Calculations on CaY₂Bi₂ (space group P4/mbm, no. 127) with r2SCAN+rVV10 yield an electrons per atom (filled shells, Y 4d) of 2.1, a band centre from the Fermi level (filled shells, Y 4d) of -2.02 eV, an electrons per atom (filled shells, Bi 6s) of 1.6, a band centre from the Fermi level (filled shells, Bi 6s) of -11.23 eV, an electrons per atom (filled shells, Bi 6p) of 4.0 and a band centre from the Fermi level (filled shells, Bi 6p) of -2.79 eV.
Calculations on NiGeTaO₆ (space group P4₂nm, no. 102) with r2SCAN+U shifted to the HSE06 gap yield a refractive index at 589 nm (across c) of 3.18 and a refractive index at 589 nm (along c) of 2.72.
Calculations on Nb3SiS6 (space group P6322) with r2SCAN yield a field gradient Vzz (Si) of 0.32 ×10²¹ V/m², a field gradient's asymmetry (Si) of 0.00, a field gradient Vzz (S) of 6.10 ×10²¹ V/m², a field gradient's asymmetry (S) of 0.01, a quadrupole coupling size (S) of 10.2 MHz and a highest NQR line (S) of 5.12 MHz.
Calculations on ScMg14Zn (space group P4/mmm) with r2SCAN yield a permittivity at 633 nm (ε1) of -28 and a permittivity at 633 nm (ε2) of 15.
With r2SCAN, we obtain for Ba₂AgGa₇ (space group P4̄m2, no. 115) an electrons per atom (filled shells, Ba 5p) of 5.9, a band centre from the Fermi level (filled shells, Ba 5p) of -13.52 eV, an electrons per atom (filled shells, Ag 4d) of 9.8, a band centre from the Fermi level (filled shells, Ag 4d) of -5.02 eV, an electrons per atom (filled shells, Ga 4s) of 1.2 and a band centre from the Fermi level (filled shells, Ga 4s) of -6.27 eV.
With r2SCAN, we obtain for La₂Pt₂In (space group Cmmm, no. 65) a quadrupole coupling size (In) of 254 MHz and a highest NQR line (In) of 41.9 MHz.
Calculations on La₄Ni₂Ag₅ (space group P2/m, no. 10) with r2SCAN yield a colour CIELAB (L*) of 79, a colour CIELAB (a*) of 0.00, a colour CIELAB (b*) of 4 and a colour CIELAB (C*) of 4.
Calculations on BaHf(AsO₄)₂ (space group C2/m, no. 12) with r2SCAN yield an elastic constant (C11) of 65.6 GPa, an elastic constant (C12) of 41.0 GPa, an elastic constant (C13) of 22.1 GPa, an elastic constant (C22) of 172 GPa, an elastic constant (C23) of 49.9 GPa and an elastic constant (C33) of 102 GPa.